DFT (r2SCAN) predicts that Ni4ScP3 (#38) has a density of 6.15 g cm⁻³, a signed distance to the hull of all other phases (positive above) of 85 meV/atom, a crystal binding energy relative to isolated atoms of 4.86 eV per atom and a DOS(EF) of 0.47 per eV per atom.
r²SCAN+rVV10 gives Cu4Dy4K2S9 (#12) a density of 5.35 g cm⁻³ and a signed distance to the hull of all other phases (positive above) of 1 meV/atom.
DFT (r2SCAN) gives AlZnSbTe (#160) a density of 4.88 g cm⁻³, a signed distance to the hull of all other phases (positive above) of 9 meV/atom and a crystal binding energy relative to isolated atoms of 2.87 eV per atom.
r²SCAN+rVV10 predicts that K2AgTaS4 (Fddd) has a density of 3.81 g cm⁻³, a signed distance to the hull of all other phases (positive above) of -4 meV/atom and a crystal binding energy relative to isolated atoms of 4.39 eV per atom.